Simulation summary

Task: estimate the r²SCAN+rVV10 result for a substitutional Ge impurity at the Se site in 2H-WSe$_{2}$ (remark: this charge state isn't settled).
Answer: shortest Ge–W separation, defect charge 0 2.46 Å and off-center distance of the Ge dopant, charge state 0 0.24 Å